{"formula": "InAs/Al0.375Ga0.625As0.1875Sb0.8125 on InP(001)", "xc": "HSE06+SOC", "CBO (Al0.375Ga0.625As0.1875Sb0.8125 − InAs) [eV]": 1.14, "VBO (InAs − Al0.375Ga0.625As0.1875Sb0.8125) [eV]": -0.408, "calculated band gap Eg of InAs [eV]": 0.319, "calculated band gap Eg of Al0.375Ga0.625As0.1875Sb0.8125 [eV]": 1.05}
{"formula": "indium arsenide/Al0.625Ga0.375As0.125Sb0.875 heterojunction, (001) orientation, at the in-plane lattice constant of InP", "xc": "HSE06+SOC", "CBO (Al0.625Ga0.375As0.125Sb0.875 − InAs) [eV]": 1.10, "VBO (InAs − Al0.625Ga0.375As0.125Sb0.875) [eV]": -0.364, "calculated band gap Eg of InAs [eV]": 0.319, "calculated band gap Eg of Al0.625Ga0.375As0.125Sb0.875 [eV]": 1.05}
{"formula": "In0.375Ga0.625As0.125Sb0.875/In0.25Al0.75As0.3125Sb0.6875 heterojunction, (001) orientation, at the in-plane lattice constant of GaSb", "xc": "HSE06+SOC", "CBO (In0.25Al0.75As0.3125Sb0.6875 − In0.375Ga0.625As0.125Sb0.875) [eV]": 0.623, "VBO (In0.375Ga0.625As0.125Sb0.875 − In0.25Al0.75As0.3125Sb0.6875) [eV]": 0.495, "calculated band gap Eg of In0.375Ga0.625As0.125Sb0.875 [eV]": 0.300, "calculated band gap Eg of In0.25Al0.75As0.3125Sb0.6875 [eV]": 1.42}
{"formula": "GaAs0.8125P0.1875/In0.1875Al0.8125P heterojunction, (001) orientation, at the in-plane lattice constant of In0.1875Al0.8125P", "xc": "HSE06+SOC", "CBO (In0.1875Al0.8125P − GaAs0.8125P0.1875) [eV]": -0.354, "VBO (GaAs0.8125P0.1875 − In0.1875Al0.8125P) [eV]": 0.970, "calculated band gap Eg of GaAs0.8125P0.1875 [eV]": 1.62, "calculated band gap Eg of In0.1875Al0.8125P [eV]": 2.24}
{"formula": "Ge0.875Sn0.125/Si0.25Ge0.75 heterojunction, (001) orientation, at the in-plane lattice constant of Si0.25Ge0.75", "xc": "HSE06+SOC", "CBO (Si0.25Ge0.75 − Ge0.875Sn0.125) [eV]": 0.0715, "VBO (Ge0.875Sn0.125 − Si0.25Ge0.75) [eV]": 0.514, "calculated band gap Eg of Si0.25Ge0.75 [eV]": 0.925}
{"formula": "β-Al0.25Ga1.75O3/β-AlGaO3 heterojunction, (001) orientation, at the in-plane lattice constant of β-Al0.75In0.25GaO3", "xc": "a dielectric-dependent hybrid+SOC", "CBO (β-AlGaO3 − β-Al0.25Ga1.75O3) [eV]": 0.719, "calculated band gap Eg of β-Al0.25Ga1.75O3 [eV]": 5.23, "calculated band gap Eg of β-AlGaO3 [eV]": 6.04}
{"formula": "In0.125Ga0.875As0.625Sb0.375/GaAs0.4375Sb0.5625 heterojunction, (001) orientation, at the in-plane lattice constant of InP", "xc": "HSE06+SOC", "CBO (GaAs0.4375Sb0.5625 − In0.125Ga0.875As0.625Sb0.375) [eV]": 0.190, "VBO (In0.125Ga0.875As0.625Sb0.375 − GaAs0.4375Sb0.5625) [eV]": -0.0933, "calculated band gap Eg of In0.125Ga0.875As0.625Sb0.375 [eV]": 0.596, "calculated band gap Eg of GaAs0.4375Sb0.5625 [eV]": 0.693}
{"formula": "In0.6875Ga0.3125As/In0.75Al0.25As heterojunction, (001) orientation, at the in-plane lattice constant of In0.75Al0.25As", "xc": "HSE06+SOC", "CBO (In0.75Al0.25As − In0.6875Ga0.3125As) [eV]": 0.295, "VBO (In0.6875Ga0.3125As − In0.75Al0.25As) [eV]": 0.151, "calculated band gap Eg of In0.6875Ga0.3125As [eV]": 0.405, "calculated band gap Eg of In0.75Al0.25As [eV]": 0.851}
{"formula": "LaSc0.25Y0.75O3/BiSc0.25In0.75O3 heterojunction, (001) orientation, at the in-plane lattice constant of BiSc0.25In0.75O3", "xc": "a dielectric-dependent hybrid+SOC", "remark": "this method failed a lab check: barrier for electrons", "CBO (BiSc0.25In0.75O3 − LaSc0.25Y0.75O3) [eV]": -2.40}
{"formula": "InAs0.875Sb0.125/aluminum antimonide heterojunction, (001) orientation, at the in-plane lattice constant of InAs0.875Sb0.125", "xc": "HSE06+SOC", "CBO (AlSb − InAs0.875Sb0.125) [eV]": 1.42, "VBO (InAs0.875Sb0.125 − AlSb) [eV]": -0.0481, "calculated band gap Eg of InAs0.875Sb0.125 [eV]": 0.130, "calculated band gap Eg of AlSb [eV]": 1.51}
{"formula": "In0.6875Al0.3125P/Zn0.75Mg0.25S0.25Se0.75 heterojunction, (110) orientation, at the in-plane lattice constant of Ge", "xc": "HSE06+SOC", "remark": "this method failed a lab check: barrier for electrons", "CBO (Zn0.75Mg0.25S0.25Se0.75 − In0.6875Al0.3125P) [eV]": -0.0904}
{"formula": "Ge0.875Sn0.125/silicon heterojunction, (001) orientation, at the in-plane lattice constant of Si0.375Ge0.625", "xc": "HSE06+SOC", "CBO (Si − Ge0.875Sn0.125) [eV]": -0.585, "VBO (Ge0.875Sn0.125 − Si) [eV]": 0.976, "calculated band gap Eg of Si [eV]": 0.711}